First-principles data

| Compound | Symmetry | Functional | Remark | Result |
|---|---|---|---|---|
| LaY2N3 | I4/mmm | HSE06 | - | calculated direct gap E_g^dir 0.51 eV |
| LiLaOS | P4/nmm | r2SCANh | - | calculated direct gap E_g^dir 4.28 eV; calculated density 4.58 g cm⁻³ |
| Pr₂GeCl₂ | No. 164 | PBE | 4f levels left out | calculated direct gap E_g^dir 0.41 eV |
| Cs2Tl3Mg2F9 | I4/mmm | HSE06 | - | calculated direct gap E_g^dir 4.94 eV |
| Fe₂GaIrO₆ | No. 146 | r2SCAN | - | calculated direct gap E_g^dir 1.05 eV |
| MgBe2H6 | C2 | HSE06 | - | calculated direct gap E_g^dir 6.70 eV |
| EuGa2H8 | I-4 | HSE06 | - | calculated direct gap E_g^dir 3.27 eV; calculated density 3.43 g cm⁻³ |
| Rb₄Au₂O | No. 139 | HSE06 | - | calculated direct gap E_g^dir 1.39 eV |